First-principles data

Within HSE06 on r2SCAN geometries, an O atom (bonded to 1 In and 3 Zn; 3.72 Å from the defect) at interstitial H (charge -1; as a hydroxyl; nearest metals Zn at 2.3 Å, Zn at 2.5 Å, Ga at 2.6 Å, Zn at 2.6 Å and Ga at 2.7 Å) in amorphous InGaZnO4 (remark: such values missed their lab check; a learned potential made the glass; metals trap two of the electrons, and in HSE06 such forms are almost never as stable as charge +1; the sign means little, as η is near 1) is found to have a quadrupole coupling C_Q of ¹⁷O of -3.53 MHz.